DFT results

formula	symmetry	functional	remark	energy of mixing from Cu and Ru in the Fm-3m structure [meV/atom]
CuRu3	No. 221	BLYP	doubtful: it includes the strain energy of another functional's geometry	255.2
Cu3Ru	No. 221	BLYP	doubtful: it includes the strain energy of another functional's geometry	232.1